Simulation summary

* CuAlSnS4(121) surface (space group Imma): r2SCAN+rVV10 surface energy 0.7 J/m²
* Sr16Rh8Ta7PO48 (space group I4/m), (100) surface: r2SCAN meta-GGA (remark: may be polar) surface energy 1.5 J/m²
* η-Nb3Fe3N(111) surface: r2SCAN meta-GGA surface energy 2.4 J/m²
* Mg8Hg7Zn16GeS32(110) surface (space group P-42m): r2SCAN meta-GGA surface energy 0.4 J/m²
* HgZnSn2Sb4(100) surface (space group I-4): RPBE surface energy 0.2 J/m²
* LuScRu2(110) surface (space group Fm-3m): r2SCAN meta-GGA surface energy 1.9 J/m²
* TaRu2(101) surface (space group Pnma): r2SCAN meta-GGA surface energy 2.9 J/m²
* HfTe3 (hafnium tritelluride) (space group P2_1/m), (102) facet: DFT-LDA (remark: perhaps lowered by a distortion) surface energy 0.3 J/m²
* Ca2Rh3Ga5(010) surface (space group Ibam): r2SCAN meta-GGA surface energy 1.0 J/m²
* Cu7In8SnTe16(100) surface (space group I-4): r2SCAN meta-GGA surface energy 0.2 J/m²
* CuNi3O6(100) surface (space group Cmmm): r2SCAN meta-GGA surface energy 1.5 J/m²
* Ca2CrTaO6 (space group P21/c), (001) surface: r2SCAN meta-GGA surface energy 1.5 J/m²
* Cu2HfGa (space group P63/mmc), (10-13) surface: r2SCAN meta-GGA surface energy 2.0 J/m²
* Pd5TlAs(001) surface (space group P4/mmm): r2SCAN meta-GGA surface energy 1.2 J/m²
* Ca3Ga3Ge2TaO14 (space group P321), (02-21) surface: r2SCAN meta-GGA surface energy 1.2 J/m²
* BiInO3 (bismuth indate) (space group Pna2_1), (310) facet: r2SCAN meta-GGA surface energy 0.8 J/m²